DFT results

With DFT-LDA, we obtain for the (001) surface plane of jervisite (NaScSi2O6) (5.1 Å thin film) an ionization energy of 6.2 eV.

With optB88-vdW, we obtain for LaIrGe3(100) [I4mm, no. 107] (8.8 Å thin film) an electron work function of 4.2 eV.